C11H17CdCl2N3 in P-1 / r2SCAN+rVV10 / m*_DOS (electrons) 8.9 mₑ / conduction band effective density of states N_c at room temperature 6.7e+20 cm^-3 / ΔE to next CB 0.21 eV / hole effective mass m_h* 13 mₑ / density-of-states mass m_d* for holes 7.5 mₑ / N_V (300 K) 5.1e+20 cm^-3
FeSbO4 in Cmmm / r2SCAN+U / m*_DOS (electrons) 0.56 mₑ / conduction band effective density of states N_c at room temperature 1e+19 cm^-3 / gap to the next-higher conduction band in the same spin channel 0.48 eV / hole effective mass m_h* 2.6 mₑ / density-of-states mass m_d* for holes 5.0 mₑ / N_V (300 K) 2.8e+20 cm^-3
copper magnesium manganese oxide (Cu2MgMn3O8) in P4_332 / r2SCAN+U / m*_DOS (electrons) 2.5 mₑ / conduction band effective density of states N_c at room temperature 9.7e+19 cm^-3 / gap to the next-higher conduction band in the same spin channel 0.00 eV / separation between E_c↑ and E_c↓ 1.32 eV / hole effective mass m_h* 3.2 mₑ / density-of-states mass m_d* for holes 3.7 mₑ
CoTi(SO4)3 in Cc / r2SCAN+U / m*_DOS (electrons) 10 mₑ / conduction band effective density of states N_c at room temperature 8.4e+20 cm^-3 / gap to the next-higher conduction band in the same spin channel 0.00 eV / hole effective mass m_h* 43 mₑ / density-of-states mass m_d* for holes 16 mₑ / N_V (300 K) 1.7e+21 cm^-3